Computed values

Formula, Case, Method, Remark, "EB of occupied level 37 (numbered from the HOMO, degenerate levels grouped) [eV]", "EB of occupied level 38 (numbered from the HOMO, degenerate levels grouped) [eV]", "EB of occupied level 39 (numbered from the HOMO, degenerate levels grouped) [eV]", "EB of occupied level 40 (numbered from the HOMO, degenerate levels grouped) [eV]", "EB of occupied level 41 (numbered from the HOMO, degenerate levels grouped) [eV]", "EB of occupied level 42 (numbered from the HOMO, degenerate levels grouped) [eV]"
gaseous NiH(dmamp), name: (1-dimethylamino-2-methyl-2-propoxo)hydridonickel, G0W0@ωB97X-D3(BJ)//ωB97X-D3(BJ), not checked against measurements, 20.6, 22.3, 23.0, 23.7, 24.5, 29.0